DFT results

1. monoclinic CuSiB6S2 in C2/m: r2SCAN+rVV10 theoretical band gap Eg 0.4 eV
2. orthorhombic Li5CuSe3 in Imm2: HSE06 with spin-orbit coupling theoretical band gap Eg 3.1 eV
3. hexagonal YRhSn in P-62m: r2SCAN G-modulus 44 GPa, E 117 GPa
4. DyNi4B in P6/mmm: PBE volume per atom 12 A^3/atom
5. rhombohedral RbK5O3 in R-3m: r2SCAN volume per atom 23 A^3/atom
6. tetragonal BaLaFeO4 in I4mm: r2SCAN+U calculated density 6.50 g cm⁻³
7. Li2SrCaH6 in P4/mmm: DD-RSH-CAM with spin-orbit coupling theoretical DD-RSH-CAM direct–fundamental gap difference Eg,dir − Eg 1.67 eV
8. Rb2LiLaBi2 in P-4m2: r2SCAN calculated density 4.96 g cm⁻³, formation energy with respect to competing phases 11 meV per atom, atomization energy per atom 2.72 eV per atom